rhombohedral BaSrCdMoO<sub>6</sub> (space group R-3), (0001) surface, against: GaAs; band alignment (HSE06, as a correction to r2SCAN+rVV10) (remark: about 1.2 eV more on a face of like energy); HSE06 hole injection barrier from GaAs at the lowest-energy surface: 0.36 eV